Calculated properties

According to HSE06 on r2SCAN geometries, a Zn atom (bonded to 4 O; 3.09 Å from the defect) at interstitial H (charge -1; as a hydroxyl; nearest metals Ga at 2.4 Å, In at 2.5 Å, Zn at 2.7 Å, In at 2.9 Å and In at 3.0 Å) in amorphous InGaZnO4 of low density (4.75 g/cm³) (remark: such values missed their lab check; a learned potential made the glass; metals trap two of the electrons, and in HSE06 such forms are almost never as stable as charge +1) has a quadrupole coupling C_Q of ⁶⁷Zn of 31.0 MHz.